Computed values

cubic ZrBaO3 (space group #221), substitutional phosphorus on the oxygen site, on 1 of 24 sublattice sites
functional: rev-vdW-DF2
net spin moment of the cell: 1 μB
largest spin moment on one atom: 0.305 μB

Mg8SiGe3 (space group Pm-3m), neutral Ge vacancy, 24-atom cell
functional: DFT (r2SCAN)
remark: doubtful: the moment doesn't fit the electron count, so bands are partly filled on this k-mesh
net spin moment of the cell: 0.875 μB
largest spin moment on one atom: 0.015 μB

SiO2 (space group C2/m), Pd substituting for Si (site 1 of 2), 1 in 12
functional: DFT-LDA
net spin moment of the cell: 2 μB
largest spin moment on one atom: 0.650 μB

Rb3NaRu2O8 (space group P-3m1), neutral Rb interstitial, 28-atom cell
functional: r2SCAN+rVV10
net spin moment of the cell: 7 μB
largest spin moment on one atom: 0.889 μB

H2CuSe2O6 (space group #14), substitutional chromium on the copper site, on 1 of 4 sublattice sites
functional: DFT (r2SCAN)
remark: not the ground state
net spin moment of the cell: 5 μB

MoLi2OF5 (space group #8), neutral interstitial copper, 27-atom supercell
functional: BLYP
remark: doubtful: the moment doesn't fit the electron count, so bands are partly filled on this k-mesh
net spin moment of the cell: 3.76 μB
largest spin moment on one atom: 1.449 μB

ZnMgSi2P4 (space group #82), substitutional gold on the magnesium site, on 1 of 5 sublattice sites
functional: DFT-LDA
remark: doubtful
net spin moment of the cell: 0.246 μB
largest spin moment on one atom: 0.039 μB

Hf3VO8 (space group C2/m), neutral O vacancy (site 1 of 3), 36-atom cell
functional: DFT (r2SCAN)
net spin moment of the cell: 5 μB
largest spin moment on one atom: 1.447 μB

AlFeCrHf (space group #216), substitutional zinc on the iron site, on 1 of 8 sublattice sites
functional: r2SCAN+rVV10
remark: doubtful: the moment doesn't fit the electron count, so bands are partly filled on this k-mesh
net spin moment of the cell: 25.34 μB
largest spin moment on one atom: 3.369 μB

SnSr2O4 (space group #64), substitutional iron on the tin site, on 1 of 4 sublattice sites
functional: optB88-vdW
net spin moment of the cell: 2 μB
largest spin moment on one atom: 1.684 μB

MnGdGe2O7 (space group #67), neutral interstitial argon, 44-atom supercell
functional: DFT (r2SCAN)
net spin moment of the cell: 44 μB
largest spin moment on one atom: 6.755 μB

rhombohedral TaBiBa2O6, substitutional lead on the bismuth site, on 1 of 4 sublattice sites
functional: DFT (PBEsol)
remark: doubtful
net spin moment of the cell: 0.407 μB
largest spin moment on one atom: 0.064 μB

KGeH3 (space group P21/m), Sb substituting for Ge, 1 in 6
functional: DFT (PBEsol)
remark: doubtful: two programs disagree under PBEsol
net spin moment of the cell: 0.272 μB

Fe2BaB2O7 (space group #155), substitutional ruthenium on the iron site, on 1 of 6 sublattice sites
functional: MGGAC
remark: not the ground state
net spin moment of the cell: 26 μB
largest spin moment on one atom: 4.170 μB

HfGeO4 (space group I41/a), Mn substituting for Hf, 1 in 4
functional: DFT (PBEsol)
net spin moment of the cell: 3 μB
largest spin moment on one atom: 2.633 μB

4H-SnS2, substitutional silver on the tin site, on 1 of 8 sublattice sites
functional: TASK
remark: doubtful: the moment doesn't fit the electron count, so bands are partly filled on this k-mesh
net spin moment of the cell: 0.627 μB
largest spin moment on one atom: 0.119 μB